{"compound": "uncovered (110) surface of GeO₂ with the rutile structure", "system": "ordered monolayer of the phosphonic acid C8H19O3P (R-PO(OH)2 → RPO3H* + H*, R = octyl, H* on a surface anion), grafting density 4.2 molecules/nm², 3 per simulation cell", "method": "optB88-vdW on rev-vdW-DF2 geometries", "remark": "this kind of calculation missed its lab check; sensitive to the slab's thickness; such changes were mostly too negative; not every molecule is bonded to the surface; a proton has passed between the heads, so the equation gives their average form", "work function change upon coating (vacuum level shift, no band bending) [eV]": -2.41}
{"compound": "bare (110) surface of NiAl", "system": "ordered monolayer of the carboxylic acid C11H5F17O2 (R-COOH → RCOO* + ½ H2, R = 1H,1H,2H,2H-perfluorodecyl), grafting density 3.46 molecules/nm², 2 per simulation cell", "method": "BEEF-vdW on rev-vdW-DF2 geometries", "remark": "this kind of calculation missed its lab check; such changes were mostly too negative", "overlayer-induced change in work function ΔW [eV]": 0.18}
{"compound": "bare (100) surface of TiN", "system": "ordered monolayer of the amine C4H11N (R-NH2 → RNH2*, R = butyl), grafting density 3.74 molecules/nm², 1 per simulation cell", "method": "BEEF-vdW on rev-vdW-DF2 geometries", "remark": "this kind of calculation missed its lab check; such changes were mostly too negative; its size may be too small, as electrons can leak through the layer", "overlayer-induced change in work function ΔW [eV]": -1.32}
{"compound": "bare (101̄0) surface of AlN", "system": "ordered monolayer of the carboxylic acid C9H18O2 (R-COOH → RCOO* + H*, R = octyl, H* on a surface anion), grafting density 4.32 molecules/nm², 2 per simulation cell", "method": "rev-vdW-DF2", "remark": "this kind of calculation missed its lab check; such changes were mostly too negative", "work function change upon coating (vacuum level shift, no band bending) [eV]": -0.54}
{"compound": "Si(111), with one OH on each top Si atom", "system": "ordered monolayer of the aminosilane C14H16F17NSi (O-H* + R-SiMe2(NMe2) → O-SiMe2R* + HNMe2, R = 1H,1H,2H,2H-perfluorodecyl), grafting density 3.13 molecules/nm², 2 per simulation cell", "method": "rev-vdW-DF2", "remark": "this kind of calculation missed its lab check; such changes were mostly too negative", "work function change upon coating (vacuum level shift, no band bending) [eV]": 0.74}
{"compound": "bare wurtzite ZnO(10-10)", "system": "ordered monolayer of the amine C10H6F17N (R-NH2 → RNH2*, R = 1H,1H,2H,2H-perfluorodecyl), 2.98 molecules per nm², 1 per cell", "method": "BEEF-vdW on rev-vdW-DF2 geometries", "remark": "this kind of calculation missed its lab check; such changes were mostly too negative", "work function change upon coating (vacuum level shift, no band bending) [eV]": -0.76}
{"compound": "Cu(100) (clean surface)", "system": "ordered monolayer of the phosphonic acid C11H23O3P (R-PO(OH)2 → RPO3H* + ½ H2, R = undec-10-enyl), grafting density 5.26 molecules/nm², 2 per simulation cell", "method": "BEEF-vdW on rev-vdW-DF2 geometries", "remark": "this kind of calculation missed its lab check; such changes were mostly too negative; a proton has passed between the heads, so the equation gives their average form", "overlayer-induced change in work function ΔW [eV]": -0.39}
{"compound": "bare Al(111)", "system": "ordered monolayer of the carboxylic acid C9H18O2 (R-COOH → RCOO* + ½ H2, R = octyl), 3.63 molecules per nm², 1 per cell", "method": "BEEF-vdW on rev-vdW-DF2 geometries", "remark": "this kind of calculation missed its lab check; such changes were mostly too negative; a thicker slab binds a little more weakly", "overlayer-induced change in work function ΔW [eV]": -1.43}
{"compound": "Ta(110) (clean surface)", "system": "ordered monolayer of the phosphonic acid C11H25O4P (R-PO(OH)2 → RPO3H* + ½ H2, R = 11-hydroxyundecyl), grafting density 4.35 molecules/nm², 1 per simulation cell", "method": "optB88-vdW on rev-vdW-DF2 geometries", "remark": "this kind of calculation missed its lab check; such changes were mostly too negative; noisy by about 0.05 eV", "overlayer-induced change in work function ΔW [eV]": -2.46}
{"compound": "clean (101) facet of anatase-phase TiO₂", "system": "ordered monolayer of the phosphonic acid C11H26NO3P (R-PO(OH)2 → RPO3H* + H*, R = 11-aminoundecyl, H* on a surface anion), grafting density 3.45 molecules/nm², 2 per simulation cell", "method": "r2SCAN+rVV10 on rev-vdW-DF2 geometries", "remark": "this kind of calculation missed its lab check; such changes were mostly too negative", "work function change upon coating (vacuum level shift, no band bending) [eV]": -1.23}
{"compound": "ZrO₂(1̄11) (monoclinic, clean surface)", "system": "ordered monolayer of the phosphonic acid C12H24F3O3P (R-PO(OH)2 → RPO3H* + H*, R = 12,12,12-trifluorododecyl, H* on a surface anion), grafting density 4.51 molecules/nm², 2 per simulation cell", "method": "rev-vdW-DF2", "remark": "this kind of calculation missed its lab check; such changes were mostly too negative; a proton has passed between the heads, so the equation gives their average form", "work function change upon coating (vacuum level shift, no band bending) [eV]": 0.78}
{"compound": "Ni(111) (clean surface)", "system": "ordered monolayer of the carboxylic acid C3H6O2 (R-COOH → RCOO* + ½ H2, R = ethyl), grafting density 4.81 molecules/nm², 1 per simulation cell", "method": "rev-vdW-DF2", "remark": "this kind of calculation missed its lab check; such changes were mostly too negative", "overlayer-induced change in work function ΔW [eV]": -1.54}
{"compound": "Re(0001) (clean surface)", "system": "ordered monolayer of the thiol C6H6S (R-SH → RS* + ½ H2, R = phenyl), grafting density 5.08 molecules/nm², 2 per simulation cell", "method": "BEEF-vdW on rev-vdW-DF2 geometries", "remark": "this kind of calculation missed its lab check; such changes were mostly too negative", "overlayer-induced change in work function ΔW [eV]": -1.90}
{"compound": "bare (101̄0) surface of GaN", "system": "ordered monolayer of the phosphonic acid C11H23O3P (R-PO(OH)2 → RPO3H* + H*, R = undec-10-enyl, H* on a surface anion), grafting density 4.06 molecules/nm², 2 per simulation cell", "method": "rev-vdW-DF2", "remark": "this kind of calculation missed its lab check; such changes were mostly too negative; protons moved, so the layer isn't quite the equation's product", "work function change upon coating (vacuum level shift, no band bending) [eV]": 0.74}
{"compound": "W(110) (clean surface)", "system": "ordered monolayer of C6H6O (R-OH → RO* + ½ H2, R = phenyl), grafting density 3.54 molecules/nm², 1 per simulation cell", "method": "rev-vdW-DF2", "remark": "this kind of calculation missed its lab check; such changes were mostly too negative", "overlayer-induced change in work function ΔW [eV]": -1.13}
{"compound": "bare tetragonal SrTiO3(001), TiO2-ended", "system": "ordered monolayer of the sulfonic acid C4H10O3S (R-SO3H → RSO3* + H*, R = butyl, H* on a surface anion), grafting density 2.2 molecules/nm², 2 per simulation cell", "method": "rev-vdW-DF2", "remark": "this kind of calculation missed its lab check; such changes were mostly too negative", "work function change upon coating (vacuum level shift, no band bending) [eV]": -0.10}
{"compound": "uncoated W₂N(001) in the tetragonal β-Mo₂N structure type", "system": "ordered monolayer of the carboxylic acid C5H10O2 (R-COOH → RCOO* + ½ H2, R = butyl), grafting density 3.64 molecules/nm², 2 per simulation cell", "method": "r2SCAN+rVV10 on rev-vdW-DF2 geometries", "remark": "this kind of calculation missed its lab check; such changes were mostly too negative", "overlayer-induced change in work function ΔW [eV]": -1.43}
{"compound": "bare Pd(111)", "system": "ordered monolayer of the phosphonic acid C12H27O3P (R-PO(OH)2 → RPO3H* + ½ H2, R = dodecyl), 4.36 molecules per nm², 2 per cell", "method": "optB88-vdW on rev-vdW-DF2 geometries", "remark": "this kind of calculation missed its lab check; r2SCAN+rVV10's magnetism here may be an artefact; such changes were mostly too negative; noisy by about 0.05 eV; without spin, though the layer may be magnetic", "overlayer-induced change in work function ΔW [eV]": -1.56}
{"compound": "pristine α-Al₂O₃(11̄02)", "system": "ordered monolayer of the amine C12H27N (R-NH2 → RNH2*, R = dodecyl), grafting density 2.74 molecules/nm², 2 per simulation cell", "method": "r2SCAN+rVV10 on rev-vdW-DF2 geometries", "remark": "this kind of calculation missed its lab check; such changes were mostly too negative", "work function change upon coating (vacuum level shift, no band bending) [eV]": -2.05}
{"compound": "hydroxylated monoclinic HfO₂(1̄11) with 2.3 terminal and 2.3 bridging OH per nm²", "system": "ordered monolayer of the aminosilane C22H49NSi (O-H* + R-SiMe2(NMe2) → O-SiMe2R* + HNMe2, R = octadecyl), grafting density 2.29 molecules/nm², 1 per simulation cell", "method": "rev-vdW-DF2", "remark": "this kind of calculation missed its lab check; such changes were mostly too negative", "work function change upon coating (vacuum level shift, no band bending) [eV]": -0.37}
{"compound": "bare hexagonal La2O3(0001)", "system": "ordered monolayer of the carboxylic acid C19H38O2 (R-COOH → RCOO* + H*, R = octadecyl, H* on a surface anion), 4.99 molecules per nm², 2 per cell", "method": "rev-vdW-DF2", "remark": "this kind of calculation missed its lab check; such changes were mostly too negative; includes a rearrangement of the surface", "work function change upon coating (vacuum level shift, no band bending) [eV]": -0.39}
{"compound": "Pt(111) (clean surface)", "system": "ordered monolayer of the carboxylic acid C7HF5O2 (R-COOH → RCOO* + ½ H2, R = pentafluorophenyl), grafting density 3.75 molecules/nm², 2 per simulation cell", "method": "BEEF-vdW on rev-vdW-DF2 geometries", "remark": "this kind of calculation missed its lab check; such changes were mostly too negative", "overlayer-induced change in work function ΔW [eV]": -0.17}
{"compound": "bare (111) surface of Cu₂O", "system": "ordered monolayer of the sulfonic acid C6H6O3S (R-SO3H → RSO3* + H*, R = phenyl, H* on a surface anion), grafting density 4.84 molecules/nm², 3 per simulation cell", "method": "BEEF-vdW on rev-vdW-DF2 geometries", "remark": "this kind of calculation missed its lab check; such changes were mostly too negative; a non-stoichiometric surface may be more stable; not every molecule is bonded to the surface; protons moved, so the layer isn't quite the equation's product; includes a rearrangement of the surface", "work function change upon coating (vacuum level shift, no band bending) [eV]": 0.47}
{"compound": "Co(0001) (clean surface)", "system": "ordered monolayer of the thiol C18H38S (R-SH → RS* + ½ H2, R = octadecyl), grafting density 3.81 molecules/nm², 1 per simulation cell", "method": "r2SCAN+rVV10 on rev-vdW-DF2 geometries", "remark": "this kind of calculation missed its lab check; such changes were mostly too negative", "overlayer-induced change in work function ΔW [eV]": -1.86}